Computed values

Compound & Case & Functional & Remark & Thermochemical threshold energy at 0 K [eV] \\
\hline
gas-phase dissociative ionization e⁻ + GaH3(NMe3) → GaH2(NMe3) + H⁺ + 2 e⁻ & - & PBE0-D3(BJ)//ωB97X-D3(BJ) & not checked against measurements & 17.06 \\
gas-phase ion-pair formation e⁻ + SiCpF3 → SiF3⁻ + Cp⁺ + e⁻ & - & PBE0-D3(BJ)//ωB97X-D3(BJ) & not checked against measurements & 9.31 \\
gas-phase dissociative ionization e⁻ + CH3C≡CH → C2H⁺ + CH3 + 2 e⁻ & parent molecule: propyne & PBE0-D3(BJ)//ωB97X-D3(BJ) & - & 16.90 \\
gas-phase ion-pair formation e⁻ + OiPr → MeCHO⁺ + CH3⁻ + e⁻ & parent molecule: isopropoxyl radical & PBE0-D3(BJ)//ωB97X-D3(BJ) & not checked against measurements & 10.44 \\
the gas-phase dissociative electron attachment e⁻ + RhCp(NH3) → Rh(NH3)⁻ + Cp & - & ωB97M-V//ωB97X-D3(BJ) & not checked against measurements & 3.26 \\
CF$_3$CF$_2$CF$_2$CF$_2$CF$_2$CF$_2$⁺ + F + 2e⁻ channel in electron ionization of gaseous C$_6$F$_{14}$ & parent molecule: perfluorohexane & PBE0-D3(BJ)//ωB97X-D3(BJ) & - & 14.05 \\
the gas-phase dissociative ionization e⁻ + POBr3 → POBr2⁺ + Br + 2 e⁻ & - & B2GP-PLYP-D3(BJ)//ωB97X-D3(BJ) & not checked against measurements & 11.37 \\
electron-impact dissociative attachment of RuH$_2$Cl$_2$ gas forming RuHCl$_2$ and H⁻ & - & PBE0-D3(BJ)//ωB97X-D3(BJ) & not checked against measurements & 1.76 \\